crystal  space group  functional  result
CsMgAlH$_6$  Imma  r2SCAN meta-GGA  electron DOS mass m$_{de}$ 1.8 m_e; conduction band effective density of states N$_c$ at 300 K 5.9e+19 cm⁻³; ΔE to next CB 0.06 eV; hole effective mass m$_p$* 1.1 m_e; hole density-of-states effective mass 2.4 m_e; effective DOS N$_v$ (T = 300 K) 9.3e+19 cm⁻³
LiCa2NpN4  I4/mmm  r2SCAN meta-GGA  electron DOS mass m$_{de}$ 7.1 m_e; conduction band effective density of states N$_c$ at 300 K 4.7e+20 cm⁻³; ΔE to next CB 0.09 eV; hole effective mass m$_p$* 0.39 m_e; hole density-of-states effective mass 1.6 m_e; effective DOS N$_v$ (T = 300 K) 4.8e+19 cm⁻³
Ti$_2$NiPdSn$_2$  Pm  r2SCAN meta-GGA  electron DOS mass m$_{de}$ 0.93 m_e; conduction band effective density of states N$_c$ at 300 K 2.2e+19 cm⁻³; ΔE to next CB 0.16 eV; hole effective mass m$_p$* 1.8 m_e; hole density-of-states effective mass 2.9 m_e; effective DOS N$_v$ (T = 300 K) 1.2e+20 cm⁻³
Na$_2$AgF$_4$  P2$_1$/c  r2SCAN meta-GGA  electron DOS mass m$_{de}$ 26 m_e; conduction band effective density of states N$_c$ at 300 K 3.3e+21 cm⁻³; energy distance to the next-lowest conduction band with the same spin orientation 0.00 eV; hole effective mass m$_p$* 28 m_e; hole density-of-states effective mass 27 m_e; effective DOS N$_v$ (T = 300 K) 3.5e+21 cm⁻³
SrLaAgTe$_3$  P2$_1$/m  r2SCAN+rVV10  electron DOS mass m$_{de}$ 0.75 m_e; conduction band effective density of states N$_c$ at 300 K 1.6e+19 cm⁻³; ΔE to next CB 0.43 eV; hole effective mass m$_p$* 0.82 m_e; hole density-of-states effective mass 2.4 m_e; effective DOS N$_v$ (T = 300 K) 9.3e+19 cm⁻³
Ca2AlF8  C2/m  r2SCAN meta-GGA  electron DOS mass m$_{de}$ 12 m_e; conduction band effective density of states N$_c$ at 300 K 1e+21 cm⁻³; hole effective mass m$_p$* 18 m_e; hole density-of-states effective mass 18 m_e; effective DOS N$_v$ (T = 300 K) 1.9e+21 cm⁻³; ΔE to next VB (same spin) 0.01 eV
CsH$_3$As$_4$O$_{12}$  P1  r2SCAN meta-GGA  electron DOS mass m$_{de}$ 0.59 m_e; conduction band effective density of states N$_c$ at 300 K 1.1e+19 cm⁻³; ΔE to next CB 1.22 eV; hole effective mass m$_p$* 15 m_e; hole density-of-states effective mass 13 m_e; effective DOS N$_v$ (T = 300 K) 1.2e+21 cm⁻³
KMoCl$_6$  Cm  r2SCAN+U+rVV10  electron DOS mass m$_{de}$ 2.6 m_e; conduction band effective density of states N$_c$ at 300 K 1.1e+20 cm⁻³; energy distance to the next-lowest conduction band with the same spin orientation 0.12 eV; hole effective mass m$_p$* 25 m_e; hole density-of-states effective mass 12 m_e; effective DOS N$_v$ (T = 300 K) 1e+21 cm⁻³
trizinc bis(orthophosphate)  P-1  r2SCAN meta-GGA  electron DOS mass m$_{de}$ 0.44 m_e; conduction band effective density of states N$_c$ at 300 K 7.3e+18 cm⁻³; ΔE to next CB 2.86 eV; hole effective mass m$_p$* 1.9 m_e; hole density-of-states effective mass 3.0 m_e; effective DOS N$_v$ (T = 300 K) 1.3e+20 cm⁻³
La2Zr2O5Se2  I4/mmm  r2SCAN meta-GGA  electron DOS mass m$_{de}$ 2.1 m_e; conduction band effective density of states N$_c$ at 300 K 7.5e+19 cm⁻³; ΔE to next CB 0.01 eV; hole effective mass m$_p$* 0.70 m_e; hole density-of-states effective mass 2.3 m_e; effective DOS N$_v$ (T = 300 K) 9e+19 cm⁻³
RbNaAl2Cl8  R-3  r2SCAN+rVV10  electron DOS mass m$_{de}$ 0.43 m_e; conduction band effective density of states N$_c$ at 300 K 7e+18 cm⁻³; ΔE to next CB 1.32 eV; hole effective mass m$_p$* 10 m_e; hole density-of-states effective mass 19 m_e; effective DOS N$_v$ (T = 300 K) 2e+21 cm⁻³
ordered RbBa$_{0.5}$Ca$_{0.5}$Cl$_3$  P2$_1$/c  r2SCAN+rVV10  electron DOS mass m$_{de}$ 0.43 m_e; conduction band effective density of states N$_c$ at 300 K 7.1e+18 cm⁻³; ΔE to next CB 0.42 eV; hole effective mass m$_p$* 9.5 m_e; hole density-of-states effective mass 13 m_e; effective DOS N$_v$ (T = 300 K) 1.2e+21 cm⁻³